Formula  Symmetry  Theory  Remark  Result
Ca2AgSi2  C2/m  r²SCAN  -  silver electric field gradient (V$_{zz}$) 8.78 ×10²¹ V/m²; asymmetry parameter of the electric field gradient at Ag 0.33
monoclinic Cu$_{7}$Ag  No. 12  r²SCAN  metallic, and in good metals electrons carry most of the heat  bulk modulus divided by modulus of rigidity 3.38; longitudinal elastic wave velocity (v$_{l}$) 4.74 km/s; transverse sound velocity 2.19 km/s; mean sound speed 2.46 km/s; Debye temperature θ$_{D}$ 318 K; lower limit of lattice thermal conductivity 0.96 W/(m·K)